Computed values

crystal	symmetry	case	theory	remark	result
monoclinic TiSn₃SSe₇	Pm, #6	Sb incorporated on the Se sublattice (SbSe) (site 3 of 7), 1 in 14	r2SCAN+D3(BJ)	doubtful: a label or description may not fit the structure that was computed	mean dopant-site bond length (CN = 3) 2.624 Å
zirconium oxide Zr₃O	-	(101̄0)-oriented film, about 8 Å thick	r²SCAN	-	electron work function 3.07 eV
AlB2-type molybdenum diboride	-	N incorporated on the B sublattice (NB), 1 in 16	HSE	-	ΔE_sub 2.05 eV
monoclinic chromium selenide Cr₇Se₈	C2/m, #12	Br incorporated on the Se sublattice (BrSe) (site 1 of 3), 1 in 16	GGA-PBEsol	-	density of states within about 0.4 eV of the Fermi energy 0.606 states/eV per atom; spin polarization near the Fermi level 5.01 %; net spin magnetisation per cell 7.361 μ_B; highest spin magnetic moment among all atomic sites 3.084 μ_B
tetragonal magnesium cadmium telluride MgCdTe₂	P4/mmm, #123	-	LDA	-	computed VBM–CBM gap 0.00 eV
W2GeSi3	Immm	(010) surface, 4.0 Å film	r²SCAN	-	mean nearest-neighbour distance 2.506 Å; separation of the film's two opposite outermost atomic planes 2.798 Å; minimum nearest-neighbour distance 2.405 Å
triclinic intermetallic Sr₉LaPd₄In₂	P1, #1	close pair	r²SCAN	-	minimum La–La separation 3.668 Å
orthorhombic TaWMo₂Ru₂Pt₂	Cmmm, #65	-	HISS	-	V/N 14.8 Å^3/atom
hexagonal zirconium zinc antimonide Zr₆ZnSb₂	P6̄2m, #189	-	GGA-PBEsol	-	elastic modulus C33 166.1 GPa; elastic modulus C44 76.32 GPa; Poisson's ratio (Voigt–Reuss–Hill average) 0.271; polycrystalline P-wave velocity 5.274 km s⁻¹; polycrystalline transverse sound velocity 2.955 km s⁻¹; Debye temperature from elastic constants 353.5 K
trigonal intermetallic Co₂PtNiCu₄	P3m1, #156	(112̄0) surface plane, 6.4 Å film	HSE	-	density of states within about 0.2 eV of the Fermi energy 0.296 states/eV per atom; spin polarization near the Fermi level -15.02 %; highest spin magnetic moment among all atomic sites 2.211 μ_B
hexagonal intermetallic Y₃Rh₂Au₃	P6̄2m, #189	(101̄0) surface plane, 18.5 Å film	HSE	-	density of states within about 0.2 eV of the Fermi energy 0.375 states/eV per atom
trigonal magnesium tin cobalt fluoride MgSnCoF₆	P312, #149	-	CHGNet 0.3.0 (machine-learned potential)	-	lowest optical-branch frequency at the BZ center (negative for an imaginary mode) 16.10 1/cm
orthorhombic barium copper oxide Ba₂Cu₃O₅	Cmmm, #65	-	r²SCAN	-	cell parameter a 3.980 Å; cell parameter along the b axis 19.45 Å; unit cell dimension c 3.858 Å; mass per unit volume 6.062 g/cm3; mean nearest-neighbour distance 2.076 Å; minimum nearest-neighbour distance 1.869 Å
rhombohedral intermetallic Ca₂Pt₃Cu	R3̄m, #166	-	r²SCAN	-	elastic modulus C33 210.9 GPa; elastic modulus C44 41.58 GPa; Poisson's ratio (Voigt–Reuss–Hill average) 0.314; polycrystalline P-wave velocity 4.249 km s⁻¹; polycrystalline transverse sound velocity 2.212 km s⁻¹; Debye temperature from elastic constants 281.0 K
trigonal intermetallic Ba₆NiCu	P3̄1c, #163	-	GGA-PBEsol	-	density of states within about 0.4 eV of the Fermi energy 0.954 states/eV per atom; Voigt–Reuss–Hill shear modulus 8.10 GPa; E_VRH 20.11 GPa; elastic modulus C11 23.76 GPa; elastic modulus C12 7.66 GPa; elastic modulus C13 6.59 GPa
cubic lithium hexahydridoplatinate(IV)	Fm3̄m, #225	(1 1 1) surface plane, 11.4 Å film	optB88-vdW	-	E_vac − E_CBM 3.09 eV
rhombohedral Cd₆ZnS₂Se₅	R3m, #160	neutral Zn-on-Cd antisite defect (ZnCd) (site 1 of 6), 42-atom cell, from the pure elements	r²SCAN	-	energy of formation -0.16 eV
trigonal indium bismuth selenide InBi₄Se₇	P3̄m1, #164	neutral Se monovacancy (VSe) (site 2 of 4), 36-atom cell	PBEsol+D3(BJ)	-	density of states within about 0.4 eV of the Fermi energy 0.195 states/eV per atom
Ca2Pb	Pnma	neutral Ca vacancy (4-fold site), 24-atom cell, Pb-rich	GGA-PBEsol	-	energy of formation 0.81 eV
cubic intermetallic Fe₃Ir	Fm3̄m, #225	neutral Ir monovacancy (VIr), 32-atom cell, Ir-rich	mBEEF	doubtful: it includes the strain energy of another functional's geometry	energy of formation 2.76 eV
RuCo6	R-3m	Fe substituting for Co (site 3 of 3), 16.7% Fe	WC	-	density of states within about 0.4 eV of the Fermi energy 1.328 states/eV per atom; spin polarization near the Fermi level -31.80 %; net spin magnetisation per cell 9.735 μ_B; highest spin magnetic moment among all atomic sites 2.392 μ_B
tetragonal strontium trisulfide	P4̄2₁m, #113	(1 0 0) surface plane, 6.7 Å film	LDA	doubtful: it includes the strain energy of another functional's geometry	surface energy per unit area 0.44 J/m²
tetragonal intermetallic TaNi	P4/nmm, #129	(0 0 1) surface plane, 5.8 Å film	GGA-PBEsol	-	electron work function 4.61 eV
Co2FeAl	Fm-3m	Zn substituting for Al, 1 in 8	r2SCAN+rVV10	-	ΔE_sub 1.46 eV